{"formula": "tetragonal (P42/nmc) ZrO2 with S on 1.56% of the anion sites", "case": "stress-free, Zr32O63S cell", "xc": "r2SCAN+rVV10", "volume per cation site [Å^3]": 34.26}
{"formula": "V_O–H complex near the a-Hf0.5Zr0.5O2/a-SiO2 interface", "case": "1.2 Å into the amorphous Hf0.5Zr0.5O2 from interface 1", "xc": "TASK", "remark": "one site in one model; a metastable level in HSE06; the passivant doesn't stay bonded at the defect; the same calculation in HSE06 missed its lab check", "(+2/+1) charge transition level above the VBM of amorphous Hf0.5Zr0.5O2 [eV]": 0.96}
{"formula": "AlN(0001) with 3/4 ML NH2 and 1/4 ML NH3 on the Al top layer", "case": "one impact of a neutral 25 eV Ar atom, incident along the normal, on a line that passes 0.88 Å from H 0.5 Å above the top and 0.77 Å from H 0.3 Å above the top, slab at 0 K, depths below the host's highest atom, negative above it", "xc": "r2SCAN molecular dynamics", "remark": "the total energy wasn't well conserved; one trajectory, not a mean", "kinetic energy of the projectile at t = 1.2 fs [eV]": 25.02, "kinetic energy of the projectile at t = 7.1 fs [eV]": 24.75, "kinetic energy of the projectile at t = 13 fs [eV]": 22.35, "kinetic energy of the projectile at t = 20.4 fs [eV]": 11.19, "kinetic energy of the projectile at t = 35.5 fs [eV]": 0.91, "kinetic energy of the projectile at t = 71.1 fs [eV]": 0.39}
{"formula": "RuSi", "sg": "No. 221", "case": "in shear on (110) along [001], other stresses relaxed", "xc": "r²SCAN", "remark": "past the first instability in r2SCAN", "E_strain at shear strain γ = 14% [meV/atom]": 68.0, "E_strain at shear strain γ = 17.5% [meV/atom]": 105.3, "E_strain at shear strain γ = 21% [meV/atom]": 146.9, "E_strain at shear strain γ = 24.5% [meV/atom]": 190.3, "E_strain at shear strain γ = 28% [meV/atom]": 234.3, "E_strain at shear strain γ = 31.5% [meV/atom]": 277.8}
{"formula": "reaction MoBr* + H* → Mo* + HBr* on Mo/Si-terminated tetragonal MoSi2(110)", "xc": "harmonic transition-state theory on RPBE//rev-vdW-DF2", "remark": "a lower path, on which other bonds change too, may exist", "log10 k_fwd (s⁻¹ per site, unit coverages) at 200 °C": -10.8, "log10 k_fwd (s⁻¹ per site, unit coverages) at 300 °C": -6.7, "log10 k_fwd (s⁻¹ per site, unit coverages) at 400 °C": -3.8, "log10 of the reverse rate constant in s⁻¹ at 300 °C, per site at unit coverages": 11.0}
{"formula": "vapor-phase conversion of VCl4 and Zn(C2H5)2 into V(C2H5)Cl3 and Zn(C2H5)Cl by exchange of ligands", "xc": "ωB97M-V//ωB97X-D3(BJ)", "remark": "not checked against measurements", "ΔrH(298 K) [kJ mol⁻¹]": -66.8, "ΔrG(100 °C, 1 bar) [kJ mol⁻¹]": -70.0, "ΔrG(200 °C, 1 bar) [kJ mol⁻¹]": -71.4, "ΔrG(300 °C, 1 bar) [kJ mol⁻¹]": -72.9, "ΔrG(400 °C, 1 bar) [kJ mol⁻¹]": -74.5}
{"formula": "Ca/Ti co-substituted wurtzite GaN with cation-site fractions of 8.33% Ca and 8.33% Ti", "case": "(0001) film at -2% biaxial strain, one quasi-random Ga40Ca4Ti4N48 cell, uniform polarization reversal through the layered hexagonal structure", "xc": "LDA", "remark": "not checked against measurements", "ferroelectric switching barrier [meV per formula unit]": 560.9, "total energy change on polarization reversal with the dopant configuration frozen [meV per formula unit]": 6.8, "Ps along c (ΔP/2) [μC/cm²]": 138.6}
{"formula": "hydroxylated m-HfO2(-111) with 2.3 terminal and 2.3 bridging OH groups per nm²", "case": "band of the O-H stretch of OH bonded to Hf (one mode per cell) at the reacting site before the step O-H* + O-Hf(OH)3* → (O)2Hf(OH)2* + H2O (earlier: HfCl4 binds at O-H and loses Cl as HCl, then H2O replaces the grafted group's Cl with OH, releasing HCl (three times)), 1.3 nm² cell", "xc": "r2SCAN+rVV10", "mean length of the bonds involved in the stretch [Å]": 0.952, "interatomic force constant along the bond axis, from the Cartesian Hessian [eV/Å²]": 53.9}